DFT results

A free-standing 4 nm thick (111) film of Ir (space group Fm-3m) (18 atomic layers, 300 K, current along [1-21]) was studied in PBEsol on rescaled r²SCAN geometries (remark: not checked against measurements; a lower magnetic state may have been missed), where its ballistic conductance per width (Fermi level shifted by -0.2 eV) equals 86.6 G₀/nm, its ballistic conductance per width (Fermi level shifted by -0.1 eV) equals 87.6 G₀/nm, its ballistic conductance per width (Fermi level shifted by +0.1 eV) equals 85.7 G₀/nm and its ballistic conductance per width (Fermi level shifted by +0.2 eV) equals 86.9 G₀/nm.
Within RPBE on rescaled r²SCAN geometries, a free-standing 0.27 nm thick (11-20) film of Ru (space group P63/mmc) (2 atomic layers, 300 K, current along [0001]) (remark: not checked against measurements; functionals differ widely on its moments) is found to have a ballistic conductance per width of 3.47 G₀/nm, a ballistic conductance per cross-sectional area of 0.982 ×10¹⁵ S/m², a ratio to the bulk's ballistic conductance per area of 0.595, a ratio to the bulk's conductivity (at the same constant relaxation time) of 0.217 and a share of the ballistic conductance in the majority spin channel of 44 %.
An isolated 3.99 nm thick (111) slab of cobalt disilicide (space group Fm-3m) (39 atomic layers thick, terminated on each side by Si 0.77 Å above the next Co plane before relaxation, current in the [1-21] direction at 300 K) was studied in RPBE on rescaled r²SCAN geometries (remark: not checked against measurements), where its ballistic conductance per width (Fermi level shifted by -0.2 eV) equals 41.3 G₀/nm, its ballistic conductance per width (Fermi level shifted by -0.1 eV) equals 39.2 G₀/nm, its ballistic conductance per width (Fermi level shifted by +0.1 eV) equals 36.3 G₀/nm and its ballistic conductance per width (Fermi level shifted by +0.2 eV) equals 33.7 G₀/nm.
Within PBEsol on rescaled r²SCAN geometries, an isolated 1.12 nm thick (110) slab of molybdenum (space group Im-3m) (slab of 5 atomic layers, ordered F adlayer (7.1 atoms/nm²) on the top surface, 300 K, transport along [1-1-1]) (remark: not checked against measurements) is found to have a ballistic conductance per width (Fermi level shifted by -0.2 eV) of 15.8 G₀/nm, a ballistic conductance per width (Fermi level shifted by -0.1 eV) of 16.1 G₀/nm, a ballistic conductance per width (Fermi level shifted by +0.1 eV) of 15.6 G₀/nm and a ballistic conductance per width (Fermi level shifted by +0.2 eV) of 16.7 G₀/nm.
Within PBEsol on rescaled r²SCAN geometries, a free-standing 0.78 nm thick (001) film of MoSi2 (space group I4/mmm) (6 atomic layers, both faces Si-terminated and cut 1.29 Å above the next Mo layer, 300 K, current along [110]) (remark: not checked against measurements; very sensitive to the Fermi level) is found to have a ballistic conductance per width of 4.15 G₀/nm, a ballistic conductance per cross-sectional area of 0.412 ×10¹⁵ S/m², a ratio to the bulk's ballistic conductance per area of 3.39 and a ratio to the bulk's conductivity (at the same constant relaxation time) of 2.62.
Within PBEsol on rescaled r²SCAN geometries, an isolated 1.07 nm thick (100) slab of copper (space group Fm-3m) (slab of 6 atomic layers, ordered H adlayer (7.8 atoms/nm²) on the top surface, 300 K, transport along [001]) (remark: not checked against measurements) is found to have a ballistic conductance per width of 10.2 G₀/nm, a ballistic conductance per cross-sectional area of 0.742 ×10¹⁵ S/m², a ratio to the bulk's ballistic conductance per area of 0.663, a ratio to the bulk's conductivity (at the same constant relaxation time) of 0.483 and a ratio to the clean film's ballistic conductance (along the same crystal direction) of 0.727.
Within RPBE on rescaled r²SCAN geometries, a free-standing 0.72 nm thick (110) film of Al3Sc (space group Pm-3m) (5 atomic layers, both faces Al-terminated, with 4.2 O atoms/nm² adsorbed in an ordered layer on the top face, 300 K, current along [001]) (remark: not checked against measurements) is found to have a ballistic conductance per width of 3.25 G₀/nm, a ballistic conductance per cross-sectional area of 0.344 ×10¹⁵ S/m², a ratio to the bulk's ballistic conductance per area of 0.600, a ratio to the bulk's conductivity (at the same constant relaxation time) of 0.367 and a ratio to the clean film's ballistic conductance (along the same crystal direction) of 0.444.
Within PBEsol on rescaled r²SCAN geometries, an isolated 1.06 nm thick (110) slab of AlIr (space group Pm-3m) (slab of 5 atomic layers, ordered Cl adlayer (7.9 atoms/nm²) on the top surface, 300 K, transport along [001]) (remark: not checked against measurements; the adsorbed atoms are so close that they probably repel and overlap) is found to have a ballistic conductance per width of 9.19 G₀/nm, a ballistic conductance per cross-sectional area of 0.673 ×10¹⁵ S/m², a ratio to the bulk's ballistic conductance per area of 1.97, a ratio to the bulk's conductivity (at the same constant relaxation time) of 1.77 and a ratio to the clean film's ballistic conductance (along the same crystal direction) of 0.839.
A free-standing 1.75 nm thick (0001) film of MoP (space group P-6m2) (11 atomic layers, both faces Mo-terminated, with 5.5 O atoms/nm² adsorbed in an ordered layer on the top face, 300 K, current along [11-20]) was studied in RPBE on rescaled r²SCAN geometries (remark: not checked against measurements), where its ballistic conductance per width equals 11.8 G₀/nm, its ballistic conductance per cross-sectional area equals 0.518 ×10¹⁵ S/m², its ratio to the bulk's ballistic conductance per area equals 0.858, its ratio to the bulk's conductivity (at the same constant relaxation time) equals 0.544 and its ratio to the clean film's ballistic conductance (along the same crystal direction) equals 0.870.
An isolated 0.75 nm thick (100) slab of ruthenium monoaluminide (space group Pm-3m) (5-atomic-layer slab, Al termination on both surfaces, ordered Cl overlayer adsorbed on the upper one at a coverage of 5.6 atoms/nm², 300 K, current ∥ [011]) was studied in DFT (r2SCAN) (remark: not checked against measurements), where its ballistic conductance per width (Fermi level shifted by -0.2 eV) equals 8.03 G₀/nm, its ballistic conductance per width (Fermi level shifted by -0.1 eV) equals 7.29 G₀/nm, its ballistic conductance per width (Fermi level shifted by +0.1 eV) equals 4.97 G₀/nm and its ballistic conductance per width (Fermi level shifted by +0.2 eV) equals 5.21 G₀/nm.
An isolated 1.07 nm thick (111) slab of nickel monoaluminide (space group Pm-3m) (13-atomic-layer slab, Al termination on both surfaces, ordered F overlayer adsorbed on the upper one at a coverage of 7.1 atoms/nm², 300 K, current ∥ [10-1]) was studied in PBEsol on rescaled r²SCAN geometries (remark: not checked against measurements), where its ballistic conductance per width (Fermi level shifted by -0.2 eV) equals 10.6 G₀/nm, its ballistic conductance per width (Fermi level shifted by -0.1 eV) equals 9.07 G₀/nm, its ballistic conductance per width (Fermi level shifted by +0.1 eV) equals 10.2 G₀/nm and its ballistic conductance per width (Fermi level shifted by +0.2 eV) equals 9.74 G₀/nm.
A free-standing 1.7 nm thick (001) film of TiSi2 (space group Fddd) (with a the shortest axis and c the longest, 8 atomic layers, with 5.1 O atoms/nm² adsorbed in an ordered layer on the top face, 300 K, current along [100]) was studied in DFT (r2SCAN) (remark: not checked against measurements), where its ballistic conductance per width (Fermi level shifted by -0.2 eV) equals 12.3 G₀/nm, its ballistic conductance per width (Fermi level shifted by -0.1 eV) equals 11.9 G₀/nm, its ballistic conductance per width (Fermi level shifted by +0.1 eV) equals 10.5 G₀/nm and its ballistic conductance per width (Fermi level shifted by +0.2 eV) equals 11.0 G₀/nm.
An isolated 0.69 nm thick (111) slab of titanium monoaluminide (space group P4/mmm) (3 atomic monolayers, 300 K, J ∥ [11-2], 4-atom cell indexing) was studied in DFT (r2SCAN) (remark: not checked against measurements; magnetic here, unlike the bulk, perhaps spuriously; functionals differ widely on its moments), where its ballistic conductance per width equals 4.67 G₀/nm, its ballistic conductance per cross-sectional area equals 0.521 ×10¹⁵ S/m², its ratio to the bulk's ballistic conductance per area equals 0.655, its ratio to the bulk's conductivity (at the same constant relaxation time) equals 0.560 and its share of the ballistic conductance in the majority spin channel equals 64 %.
Within r²SCAN on rescaled PBEsol geometries, a free-standing 0.8 nm thick (111) film of Co (space group Fm-3m) (4 atomic layers, 300 K, current along [1-21]) (remark: not checked against measurements; a lower magnetic state may have been missed) is found to have a ballistic conductance per width (Fermi level shifted by -0.2 eV) of 11.8 G₀/nm, a ballistic conductance per width (Fermi level shifted by -0.1 eV) of 12.8 G₀/nm, a ballistic conductance per width (Fermi level shifted by +0.1 eV) of 11.9 G₀/nm and a ballistic conductance per width (Fermi level shifted by +0.2 eV) of 11.5 G₀/nm.
Within PBEsol on rescaled r²SCAN geometries, an isolated 1.84 nm thick (110) slab of copper dialuminide (space group I4/mcm) ([1-1-1] transport at 300 K, 17-atomic-layer slab with two Al-terminated surfaces, each cleaved 1.35 Å above the underlying Al layer, top side carrying an ordered H adlayer of 4.9 × 10¹⁴ atoms/cm²) (remark: not checked against measurements) is found to have a ballistic conductance per width of 16.3 G₀/nm, a ballistic conductance per cross-sectional area of 0.684 ×10¹⁵ S/m², a ratio to the bulk's ballistic conductance per area of 0.696, a ratio to the bulk's conductivity (at the same constant relaxation time) of 0.489 and a ratio to the clean film's ballistic conductance (along the same crystal direction) of 0.848.